First-principles data

HSE06+BSE predicts that Si3GeO8 in P-4 has a median of the optical transition energies of 11.02 eV.
HSE06 gives a (100)-oriented surface of CuY2Mg2 in Ibam (6.4 Å slab) a vacuum work function of 2.77 eV.
HSE06 predicts that the (100) surface of CoPd3Ni4 in I4/mmm (7.4 Å film) (remark: doubtful: the cells may be in different spin or electronic states, so their differences needn't come from the stated change) has a vacuum work function of 4.46 eV.
HSEsol gives ZrLaTe3 in C2/m a density of states within about 0.4 eV of the Fermi energy of 0.439 states/eV per atom.
PBEsol predicts that a neutral Mg interstitial in MgPb3SnS5 in Cm (30-atom cell, from the pure elements) has a formation enthalpy of 0.49 eV.
r²SCAN predicts that Zn6S4SeTe in Cm has a cell parameter a of 13.04 Å, a unit-cell parameter b of 3.937 Å and a lattice parameter c of 11.09 Å.
PET-MAD-S 1.6+D3(BJ) (machine-learned potential) predicts that AsPTe3 in C2/m has a bulk modulus K of 36 GPa.
r²SCAN gives a neutral Ti vacancy (13-fold site) in Zr6Ti12O in R-3m (38-atom cell) an avg. 1NN radial relaxation around the defect (+ outward, − inward) of 0.126 Å and a maximum host-atom displacement of 0.131 Å.
PBEsol predicts that the neutral He interstitial in In2Ru2LaB in P4/mmm (simulation box of 24 atoms) has a density of states within about 0.4 eV of the Fermi energy of 0.436 states/eV per atom.
HSE06 gives an Ir-for-Al substitution (site 3 of 3) in Al5W in P6322 (substitution level 1/30) (remark: doubtful: it includes the strain energy of another functional's geometry) a substitutional energy of -1.01 eV.
vdW-DF-cx predicts that a Ge-for-Bi substitution in BiPbO2Cl in P21/m (substitution level 1/8) has a total spin magnetic moment of the cell of 0.999 Bohr magnetons and a maximum spin magnetic moment on a single atom of 0.312 Bohr magnetons.
r²SCAN predicts that a vanadium-for-Mo substitution in MoHf2O6 in P-1 (substitution level 1/4) has a total spin magnetic moment of the cell of 7 Bohr magnetons and a maximum spin magnetic moment on a single atom of 1.654 Bohr magnetons.